Computed values

Si (space group No. 227), Co on Si's site at the Lomer edge dislocation, Burgers vector 1/2⟨110⟩, line along ⟨110⟩, glide plane (001), core structure: 5/7 ring, one defect per 15.4 Å of line by HSE06 on r2SCAN geometries (remark: not checked against measurements; the crystal between the cell's cores is strongly sheared) => lowest-formation-energy charge state in the dislocation core, EF at midgap 0.00 e, lowest-formation-energy charge state in the bulk crystal, EF at midgap -1 e, core-site defect level (0/-1) above bulk Ev 0.59 eV, charge transition level ε(+1/0) in the bulk, relative to the VBM 0.19 eV, charge transition level ε(0/-1) in the bulk, relative to the VBM 0.50 eV, charge transition level ε(-1/-2) in the bulk, relative to the VBM 0.93 eV
zinc oxide (ZnO) (space group No. 186), Hg on Zn's site at the threading edge (a-type) dislocation, Burgers vector 1/3⟨11-20⟩, line along [0001], glide plane (1-100), core structure: 8 ring, one defect per 10.4 Å of line by HSE06 on r2SCAN geometries (remark: not checked against measurements) => lowest-formation-energy charge state in the dislocation core, EF at midgap 0.00 e, lowest-formation-energy charge state in the bulk crystal, EF at midgap 0.00 e